First-principles data

Crystal, Symmetry, Case, Method, Remark, Result
orthorhombic TiNi2Cu, Pmmn, with the a axis shorter than b, RPBE + Boltzmann transport, the same calculation in r2SCAN missed its lab check, phonon-limited resistivity at 673 K (along a) 28.0 μΩ cm; phonon-limited resistivity at 673 K (along b) 32.6 μΩ cm; phonon-limited resistivity at 673 K (along c) 69.3 μΩ cm; phonon-limited resistivity at 673 K (averaged over directions) 37.2 μΩ cm
Hf2PbC MAX phase, -, -, PBEsol + Boltzmann transport, the same calculation in r2SCAN missed its lab check, phonon-limited resistivity at 673 K (along a) 28.3 μΩ cm; phonon-limited resistivity at 673 K (along c) 103 μΩ cm; phonon-limited resistivity at 673 K (averaged over directions) 37.3 μΩ cm
Ti2InC, P63/mmc, -, RPBE + Boltzmann transport, the same calculation in r2SCAN missed its lab check, phonon-limited resistivity at 673 K (along a) 24.7 μΩ cm; phonon-limited resistivity at 673 K (along c) 119 μΩ cm; phonon-limited resistivity at 673 K (averaged over directions) 33.5 μΩ cm
CrB-type NiB, -, -, RPBE + Boltzmann transport, the same calculation in r2SCAN missed its lab check, phonon-limited resistivity at 673 K (along a) 36.2 μΩ cm; phonon-limited resistivity at 673 K (along b) 28.8 μΩ cm; phonon-limited resistivity at 673 K (along c) 25.3 μΩ cm; phonon-limited resistivity at 673 K (averaged over directions) 29.4 μΩ cm
tetragonal ScNi2Si2, I4/mmm, -, PBEsol + Boltzmann transport, the same calculation in r2SCAN missed its lab check, phonon-limited resistivity at 673 K (along a) 46.7 μΩ cm; phonon-limited resistivity at 673 K (along c) 25.3 μΩ cm; phonon-limited resistivity at 673 K (averaged over directions) 36.4 μΩ cm
ε-NiIn, P6/mmm, -, r²SCAN+SOC + Boltzmann transport, the same calculation in r2SCAN missed its lab check, phonon-limited resistivity at 673 K (along a) 60.8 μΩ cm; phonon-limited resistivity at 673 K (along c) 8.65 μΩ cm; phonon-limited resistivity at 673 K (averaged over directions) 20.2 μΩ cm
orthorhombic RhSi, Pnma, -, r²SCAN + Boltzmann transport, this method missed its lab check, phonon-limited resistivity at 673 K (along a) 555 μΩ cm; phonon-limited resistivity at 673 K (along b) 59.5 μΩ cm; phonon-limited resistivity at 673 K (along c) 166 μΩ cm; phonon-limited resistivity at 673 K (averaged over directions) 122 μΩ cm
Nb2SnC MAX phase, P6_3/mmc, -, r²SCAN + Boltzmann transport, this method missed its lab check, phonon-limited resistivity at 673 K (along a) 36.0 μΩ cm; phonon-limited resistivity at 673 K (along c) 77.2 μΩ cm; phonon-limited resistivity at 673 K (averaged over directions) 43.8 μΩ cm